formula	theory	remark	result
AlAs<sub>1−x</sub>P<sub>x</sub> (x = 0.3125)/Al<sub>x</sub>Ga<sub>1−x</sub>As (x = 0.75) heterostructure (substrate: GaAs(001))	HSE06+SOC	-	electron barrier from the first layer into the second 0.287 eV; hole barrier from the first layer into the second -0.256 eV; calculated first layer's gap 1.930 eV; calculated second layer's gap 1.961 eV
BiSc0.25Lu0.75O3/SrHf0.25Sn0.75O3 on SrHf0.25Sn0.75O3(001)	a dielectric-dependent hybrid+SOC	this method failed a lab check: barrier for electrons	electron barrier from the first layer into the second 0.273 eV
β-AlIn<sub>x</sub>Ga<sub>1−x</sub>O<sub>3</sub> (x = 0.25)/β-(Al<sub>x</sub>Ga<sub>1−x</sub>)<sub>2</sub>O<sub>3</sub> (x = 0.375) heterostructure (substrate: β-Ga<sub>2</sub>O<sub>3</sub>(010))	a dielectric-dependent hybrid+SOC	-	electron barrier from the first layer into the second 0.142 eV; calculated first layer's gap 5.733 eV; calculated second layer's gap 5.781 eV
Si<sub>1−x</sub>Ge<sub>x</sub> (x = 0.3125)/Si<sub>1−x</sub>Ge<sub>x</sub> (x = 0.625) heterostructure (substrate: Si<sub>0.75</sub>Ge<sub>0.25</sub>(001))	HSE06+SOC	-	electron barrier from the first layer into the second 0.130 eV; hole barrier from the first layer into the second -0.326 eV; calculated first layer's gap 1.009 eV; calculated second layer's gap 0.814 eV
AlSb/In<sub>0.875</sub>Ga<sub>0.125</sub>As<sub>0.625</sub>Sb<sub>0.375</sub> heterostructure (substrate: GaSb(001))	HSE06+SOC	a layer has next to no gap	electron barrier from the first layer into the second -1.231 eV; hole barrier from the first layer into the second -0.196 eV; calculated first layer's gap 1.456 eV; calculated second layer's gap 0.029 eV
KTaO<sub>3</sub>/CaZr<sub>x</sub>Hf<sub>1−x</sub>O<sub>3</sub> (x = 0.25) heterostructure (substrate: CaZr<sub>0.25</sub>Hf<sub>0.75</sub>O<sub>3</sub>(001))	a dielectric-dependent hybrid+SOC	this method failed a lab check: barrier for electrons	electron barrier from the first layer into the second 2.472 eV
Sr<sub>0.5</sub>Ca<sub>0.5</sub>Zr<sub>0.75</sub>Ti<sub>0.25</sub>O<sub>3</sub>/Ba<sub>x</sub>Sr<sub>1−x</sub>TiO<sub>3</sub> (x = 0.5) heterostructure (substrate: Sr<sub>0.5</sub>Ca<sub>0.5</sub>Zr<sub>0.75</sub>Ti<sub>0.25</sub>O<sub>3</sub>(001))	a dielectric-dependent hybrid+SOC	this method failed a lab check: barrier for electrons	electron barrier from the first layer into the second -0.997 eV
GaAs/In<sub>x</sub>Al<sub>1−x</sub>P (x = 0.25) heterostructure (substrate: AlAs<sub>0.8125</sub>P<sub>0.1875</sub>(110))	HSE06+SOC	-	electron barrier from the first layer into the second -0.055 eV; hole barrier from the first layer into the second 0.894 eV; calculated first layer's gap 1.340 eV; calculated second layer's gap 2.179 eV
In0.9375Al0.0625As/In0.9375Al0.0625As0.625P0.375 on InAs0.5625P0.4375(001)	HSE06+SOC	-	electron barrier from the first layer into the second 0.171 eV; hole barrier from the first layer into the second 0.174 eV; calculated first layer's gap 0.447 eV; calculated second layer's gap 0.792 eV
InP/In0.5625Ga0.4375As0.8125P0.1875 on InP(001)	HSE06+SOC	-	electron barrier from the first layer into the second -0.231 eV; hole barrier from the first layer into the second -0.388 eV; calculated first layer's gap 1.384 eV; calculated second layer's gap 0.766 eV
Hg0.25Zn0.75Se0.9375Te0.0625/Cd0.125Mg0.875Se0.9375Te0.0625 on InP(110)	HSE06+SOC	-	electron barrier from the first layer into the second 0.939 eV; hole barrier from the first layer into the second 0.737 eV; calculated first layer's gap 1.262 eV; calculated second layer's gap 2.937 eV
Al0.9375Ga0.0625P/GaAs on GaAs(001)	HSE06+SOC	-	electron barrier from the first layer into the second 0.304 eV; hole barrier from the first layer into the second -0.870 eV; calculated first layer's gap 1.870 eV; calculated second layer's gap 1.304 eV